Simulation summary

r2SCAN+rVV10 predicts that a Si atom (bonded to 4 Br, and to 2 O of the surface) of intact adsorbed SiBr4 on hydroxylated monoclinic HfO$_2$($\bar{1}$11) surface (2.3 terminal OH/nm², 2.3 bridging OH/nm²) (coverage 0.76 per nm²) (remark: partly dissociated, with a bond stretched by over 18%; at best metastable, as a reacted form is lower) has a shortest Si–Br bond length of 2.30 Å, a longest Si–Br bond length of 2.62 Å, a d$_{min}$(Si_ads–O_surf) of 1.71 Å, a maximum bond length r$_{max}$(Si–O_surf) of 1.75 Å and a vertical position with respect to the top non-H surface atom prior to adsorption of 0.7 Å.